Computed values

hydroxylated α-Al2O3(0001) substrate with 5.1 × 10¹⁴ terminal and 5.1 × 10¹⁴ bridging OH groups per cm², surface Al atom (bonded to 4 O, and to O of the adsorbate; 1.6 Å below the adsorbate-free surface's top heavy atom) beside intact adsorbed MeOH, surface coverage 0.73 nm⁻² by HSE06 ΔSCF on r²SCAN+rVV10 geometries (remark: a bond of the surface opens) → core-level Al 2p3/2 binding-energy shift (relative to the substrate's own line) 0.77 eV
a 3-atom Re cluster on bare NiAl(110), lowest heaped or upright form by r²SCAN+rVV10 → shortest Re-Re distance within the cluster 2.26 Å, shortest distance to a surface Ni atom 2.45 Å, net Bader charge on the cluster -0.59 e, net Hirshfeld spin moment on the cluster 2.1 μB, adhesion energy against the free cluster frozen in this shape (positive if bound) 7.77 eV
SiH3SiHSiH3 adsorbed on the silicon-terminated (112) face of tetragonal WSi2 already covered with 8.0 chlorine atoms per square nanometer, simulation cell of 1.24 nm² in the surface plane by rev-vdW-DF2 (remark: the surface itself rearranges; the layer rearranges into a higher form than its reference, and a lower one may exist; the layer has a lower arrangement that the search missed; may include a further rebuilding of the surface) → shortest bond from adsorbate Si to surface Si 2.41 Å, longest Si-H bond length within the adsorbate 1.50 Å, Si-Si bond length within the adsorbate 2.36 Å
low-cristobalite SiO2(101) carrying 4.9 single (Q³) SiOH groups per 100 Å², reaction O-P(NMe2)2* + H2O → O-P(NMe2)(OH)* + HNMe2 (co-reactant's ligand exchange; following O-H* + P(NMe2)3 → O-P(NMe2)2* + HNMe2; the grafted P is bonded to one O of the surface), periodic cell with a 1.63 nm² cross section by r²SCAN+rVV10 (remark: this method missed its lab check on barriers; a higher saddle may lie on the way; a lower path may exist) → activation barrier (from the adsorbed state) 1.63 eV, transition-state energy (relative to the separated reactants) 0.82 eV, reverse barrier (from the adsorbed products) 1.67 eV
amorphous Ga-Zn oxide (Ga:Zn = 2:1), O atom (bonded to 2 Ga and 1 Zn; 2.98 Å from the defect) at an O vacancy (charge +2; the missing O was bonded to 2 Ga and 1 Zn; nearest metals Zn at 2.4 Å, Ga at 2.5 Å, Ga at 2.8 Å, Ga at 2.9 Å and Zn at 3.3 Å) by DFT-r2SCAN (remark: not checked against measurements; a learned potential made the glass; without the cell's charged background, about 0.2 eV higher per unit of positive charge; with the core hole its sign may differ) → initial-state O 1s binding-energy shift (relative to its element's mean in the defect-free film) 0.02 eV, initial-state O 1s binding-energy shift (relative to the same atom without the defect) 0.21 eV
amorphous In-Ga oxide (In:Ga = 2:1), O atom (bonded to 3 In; 3.44 Å from the defect) at interstitial H (charge -1; as H on metal; nearest metals In at 1.8 Å, In at 2.3 Å, Ga at 2.5 Å, In at 3.2 Å and Ga at 3.5 Å) by LAK on r²SCAN geometries (remark: such values missed their lab check; a learned potential made the glass; usually not the lowest form at this charge) → quadrupole coupling C_Q of ¹⁷O 2.02 MHz
gaseous NbCl4(NHtBu)⁻, doublet, anion of: (tert-butylamido)tetrachloroniobium by ωB97X-D3(BJ) → Hirshfeld charge on the Nb atom 0.60 e, least positive Hirshfeld charge on one Cl atom -0.38 e, most positive Hirshfeld charge on one Cl atom -0.31 e, Hirshfeld charge on the tert-butylamido ligand -0.26 e, Hirshfeld spin population on the Nb atom 0.82, lowest Hirshfeld spin population on one Cl atom 0.01
hexagonal BN, boron antisite on the nitrogen site (BN), μ_tot(q = +1) = 1 μB, μ_tot(q = 0) = 0 μB by HISS (remark: such values missed their lab check) → vertical emission energy if radiative (electron capture at charge +1) 3.79 eV, vertical photoionization energy (electron release from charge 0) 6.24 eV, vertical photoionization energy (hole release from charge +1) 2.47 eV
shorted parallel-plate capacitor made of (0001)-oriented WZ Al0.75Y0.25N and (111)-oriented, tantalum-terminated TaC electrodes, 8-cation-plane alloy slab with ordered zigzag chains of the minor cation, TaC in the NaCl structure epitaxially strained to the slab, atomically abrupt contacts, no domain walls by PBEsol on r²SCAN+rVV10 geometries (remark: the same calculation in HSE06 missed its lab check; the electrode is strained by up to 6.2%) → electron barrier (interface that the polarization points away from) 0.64 eV, electron barrier (interface that the polarization points toward) 0.88 eV, hole barrier (interface that the polarization points away from) 2.09 eV, hole barrier (interface that the polarization points toward) 1.85 eV
single V adatom on a WSe2 monolayer by transition-state theory on r²SCAN+rVV10 (remark: this method missed its lab check on barriers) → rate per path of hopping in the easiest direction (25 °C) 350000 s⁻¹, rate per path of hopping in the easiest direction (100 °C) 1.1e+07 s⁻¹, rate per path of hopping in the easiest direction (250 °C) 5.5e+08 s⁻¹, rate per path of hopping in the easiest direction (400 °C) 4.9e+09 s⁻¹
aqueous conversion of [Ce(C2H4O7P2)(H2O)4]⁻ (roughly pentagonal bipyramidal, doublet, ligand bound by 3 phosphoryl O, protonated at alcohol O) to [Ce(C2H5O7P2)(OH)(H2O)3]⁻ (octahedral, doublet, ligand bound by 2 phosphoryl O, protonated at alcohol O and phosphoryl O), balanced by liquid water; ligand, in any protonation state: 1-hydroxyethane-1,1-diphosphonate by ωB97M-V/SMD//B3LYP-D4 with no outer waters (remark: not checked against measurements) → standard Gibbs energy change at 25 °C 11.8 kJ/mol
tetragonal Zn2SnO4 in P4_122, tetragonal, silver interstitial (Ag_i) by DD-RSH-CAM → distance from the Ag atom to its nearest neighbour, O (charge +2) 2.02 Å, distance from the Ag atom to its nearest neighbour, O (charge +1) 2.10 Å
wurtzite ZnO, Tc on Zn's site, charge +3, spin 1, about C3v symmetry, nucleus: O with 1 Tc at 1.98 Å and 3 Zn at 2.09 Å, 1.98 Å from the atom with the most spin by DD-PBE0 on HSE06 geometries → isotropic ¹⁷O hyperfine coupling a -3.19 MHz, axial ¹⁷O hyperfine coupling b (A∥ = a + 2b) 4.95 MHz, quadrupole coupling eQVzz/h of ¹⁷O -2.62 MHz, net spin on the atom (in its Voronoi cell) 0.110 electrons
SiCl on Rh(100), simulation cell of 1.16 nm² in the surface plane by rev-vdW-DF2 → mean formation energy per adsorbate (0.9 per nm², against SiH4(g), HCl(g) and H2(g)) -3.57 eV, mean formation energy per adsorbate (6.9 per nm², against SiH4(g), HCl(g) and H2(g)) -3.73 eV, mean formation energy per adsorbate (7.7 per nm², against SiH4(g), HCl(g) and H2(g)) -3.57 eV, mean formation energy per adsorbate (8.6 per nm², against SiH4(g), HCl(g) and H2(g)) -3.43 eV, mean formation energy per adsorbate (10.3 per nm², against SiH4(g), HCl(g) and H2(g)) -3.13 eV
cleavage of the Si–O bond in the Hf silicate model cluster Si(OH)3-OHf(OH)3 by aqueous H3PO4, explicit solvation by 3 further H2O, 1 mol dm⁻³ etchant, by an associative mechanism by PBE0-D3(BJ)/SMD//B3LYP-D4 (remark: this method missed its lab check; in ωB97M-V/SMD it lies below a neighboring minimum, so is no barrier from that side; includes the metal's uptake of water; the metal may hold too few waters; forms with a further bridge, which can be much lower, were left out) → Gibbs energy of the third transition state relative to the separated reactants (H transfer, 25 °C) -5.3 kJ/mol
amorphous phase of As2Se3, reaction As-As + H2 → As-H + H-As of one molecule with one As-As bond, single 2.54 Å As–As bond, a low-TS choice, attacked As linked to 2 Se and 1 As, leaving As linked to 2 Se and 1 As at angles of 84° and 99° to the bond by rev-vdW-DF2 on r²SCAN+rVV10 geometries (remark: the same calculation in r2SCAN+rVV10 missed its lab check on reaction energies; a learned potential made the glass) → reaction energy (from the free gas and the empty glass, negative if favourable) 0.74 eV
unpassivated InP(110) surface, reaction WF6 → WF5* + F* (dissociative adsorption), 1.47 nm² slab cell by r²SCAN+rVV10 (remark: this method missed its lab check on barriers) → activation barrier (from the adsorbed state) 0.89 eV, transition-state energy (relative to the separated reactants) 0.03 eV, reverse barrier 0.50 eV, overall barrier (largest rise from any state to a later one) 0.89 eV
Al-terminated Ni2Al3(10-11) with an adlayer of NH, simulation cell of 1.21 nm² in the surface plane by rev-vdW-DF2 (remark: not checked against measurements; the surface itself rearranges; lies above a mixture of thinner and denser layers in rev-vdW-DF2) → mean formation energy per adsorbate (11.6 per nm², against NH3(g) and H2(g)) -0.89 eV
initially clean Mo(211) after adsorption of 8.3 N atoms per nm², lateral cell area of 0.97 nm² by r²SCAN+rVV10 (remark: a rebuilt layer, which a real surface needn't reach; r2SCAN+rVV10's magnetism here may be an artefact) → mean Bader charge before the modification (surface Mo bonded to 2 N of the added atoms) -0.10 e, mean Bader charge after the modification (surface Mo bonded to 2 N of the added atoms) 0.72 e, mean length of the intact back bonds to Mo before the modification (surface Mo bonded to 2 N of the added atoms) 2.664 Å, mean length of the intact back bonds to Mo after the modification (surface Mo bonded to 2 N of the added atoms) 2.785 Å
monoclinic InGaZnO4 in P2/m, monoclinic, vanadium substituting for gallium, Ga and Zn ordered in rows, charge 0, spin 1, about Cs symmetry, nucleus: In with 6 O at 2.16 to 2.23 Å, 3.64 Å from the atom with the most spin by DFT-HSE06 (remark: the isotropic part lacks core polarization) → isotropic ¹¹⁵In hyperfine coupling a 18.8 MHz, axial ¹¹⁵In hyperfine coupling b (A∥ = a + 2b) 0.83 MHz
the reaction SiIN(CH3)2* → SiN(CH3)2* + I* on Si/Ti-terminated Ti5Si3(0001) by r²SCAN+rVV10//rev-vdW-DF2 (remark: not checked against measurements; run without spin, with rev-vdW-DF2's change with spin added; the program warned about an electronic state) → reaction energy (each species adsorbed separately) -0.99 eV
In-Ga-O in the amorphous phase (In:Ga at. ratio 3:1), O atom (bonded to 3 In; to 4 In without the defect; 2.73 Å from the defect) at an O vacancy holding one H (charge -1; as H on metal; the missing O was bonded to 4 In; nearest metals In at 1.7 Å, In at 2.3 Å, In at 2.4 Å, In at 2.7 Å and In at 3.2 Å) by DFT-r2SCAN (remark: not checked against measurements; a learned potential made the glass; it may ionize in a larger cell; metals trap two of the electrons, and in HSE06 such forms are almost never as stable as charge +1; without the cell's charged background, about 0.2 eV higher per unit of positive charge; with the core hole its sign may differ) → initial-state O 1s binding-energy shift (relative to its element's mean in the defect-free film) 0.10 eV, initial-state O 1s binding-energy shift (relative to the same atom without the defect) -0.26 eV
O-substituted AlSb (F-43m, 3.12% O occupancy on the Sb site, 5.4×10²⁰ cm⁻³), q = 0 dopants in a periodic supercell, undoped-host r2SCAN+rVV10 lattice parameters, 3m site symmetry, scalar-relativistic by LAK on r²SCAN geometries (remark: not checked against measurements) → shift on doping of the lowest level into which the valence band edge splits (majority spin) -0.121 eV, spectral weight of the lowest level into which the valence band edge splits (majority spin) 16 %, shift on doping of the second-lowest level into which the valence band edge splits (majority spin) -0.043 eV, spectral weight of the second-lowest level into which the valence band edge splits (majority spin) 58 %, shift on doping of the third-lowest level into which the valence band edge splits (majority spin) 0.114 eV, spectral weight of the third-lowest level into which the valence band edge splits (majority spin) 14 %
initially clean Al(100) with 3.1 F atoms added per nm², recoil ejection of AlF from the surface, one run with AlF recoiling as a unit at an initial 8.665 eV along the outward normal, bound to the surface by 3 Al–F bonds, its Al starting 1.62 Å below the uppermost atom, 1.27 nm² supercell at 0 K by r²SCAN molecular dynamics → angle of its flight from the normal (as the AlF3 comes clear) 44 degrees, kinetic energy of its lateral motion (as the AlF3 comes clear) 0.10 eV, kinetic energy of its rotation and vibration (as the AlF3 comes clear) 0.28 eV, kinetic energy of the slab (as the AlF3 comes clear) 2.19 eV, largest displacement in the slab (as the AlF3 comes clear) 1.60 Å
splitting of surface-bound CH3CH(CH3)O into surface-bound CH3C(CH3)O and one hydrogen adatom on the silicon/titanium-terminated (131) face of C54 TiSi2 (a-axis shortest, c-axis longest) by harmonic transition-state theory on rev-vdW-DF2 (remark: this method missed its lab check on barriers) → log10 of the forward rate constant in s⁻¹ (200 °C) 2.9, log10 of the forward rate constant in s⁻¹ (300 °C) 4.7, log10 of the forward rate constant in s⁻¹ (400 °C) 5.9, log10 of the backward rate constant in s⁻¹ (300 °C, per site at unit coverages) 8.2
vapor-phase conversion of WO(C2H5)F3 and Zn(C2H5)2 into WO(C2H5)2F2 and Zn(C2H5)F by exchange of ligands by PBE0-D3(BJ)//ωB97X-D3(BJ) (remark: not checked against measurements) → reaction enthalpy at 298 K 20.0 kJ/mol
Ru2Al3 in I4/mmm by PBEsol + non-self-consistent spin-orbit coupling on rescaled r²SCAN geometries (remark: not checked against measurements) → bulk ballistic conductance per area at 300 K (along [1-1-1]) 0.318 ×10¹⁵ S/m²
heavily arsenic-doped ZnTe (F-43m, 1.1×10²¹ dopant atoms/cm³ on 6.25% of the tellurium sites), periodically repeated neutral impurities, r2SCAN+rVV10 lattice of the pure host by DFT-r2SCAN (remark: not checked against measurements) → change from spin-orbit coupling in the Fermi level's depth in the band (undoped host with as many holes in rigid bands) 0.173 eV
monoclinic HfO2 in P21/c, Ta on Hf's site next to Y on Hf's site, in its lowest form at each charge by DFT-HSE06 (remark: the supercell may bias an open shell's anisotropy; not checked against measurements) → change in formation energy at a hydrostatic volume change of -1.5% (charge -1, Fermi level at the valence band top) 108 meV, change in formation energy at a hydrostatic volume change of +1.5% (charge -1, Fermi level at the valence band top) -94 meV, change in formation energy at -2% biaxial strain in the (001) plane (charge -1, Fermi level at the valence band top) 248 meV, change in formation energy at +2% biaxial strain in the (001) plane (charge -1, Fermi level at the valence band top) -222 meV, change in formation energy at -1% strain under uniaxial stress along [100] (charge -1, Fermi level at the valence band top) 72 meV, change in formation energy at +1% strain under uniaxial stress along [100] (charge -1, Fermi level at the valence band top) -74 meV
4H-SiC, phosphorus–chlorine defect pair (PSi–ClC), 4H polytype, charge -1, spin 1/2, on the hexagonal site of C and the quasi-cubic site of Si, about C1 symmetry, nucleus: C with 4 Si at 1.88 to 1.90 Å, 4.42 Å from the atom with the most spin by DD-PBE0 on HSE06 geometries → isotropic ¹³C hyperfine coupling a 25.5 MHz, axial ¹³C hyperfine coupling b (A∥ = a + 2b) 1.47 MHz, net spin on the atom (in its Voronoi cell) 0.016 electrons
cubic ZrC in Fm-3m, cubic, cadmium diffusion by exchange with a vacancy, substitutional on the C site, paired with V_C by PBEsol on r²SCAN geometries (remark: the same calculation in r2SCAN missed its lab check) → activation energy of diffusion at a fixed vacancy concentration 3.15 eV
adsorbate-free Cu(111), surface Cu atom (bonded to 9 Cu, and to 2 C of the adsorbate; 0.1 Å above the adsorbate-free surface's top heavy atom; one of 2 alike) beside reacted LaCp3 (split into C10H10La (on Cu) and C5H5 (on Cu)), surface coverage 1.14 nm⁻² by r²SCAN ΔSCF on r²SCAN+rVV10 geometries (remark: its lab check passed, but had no case like this; other products may be lower) → core-level Cu 2p3/2 binding energy (from the Fermi level, calibrated to one measured line) 932.72 eV, core-level Cu 2p3/2 binding-energy shift (relative to the substrate's own line) -0.08 eV, initial-state part of the Cu 2p3/2 shift (relative to the substrate's own line) -0.14 eV, final-state (screening) part of the Cu 2p3/2 shift (relative to the substrate's own line) 0.06 eV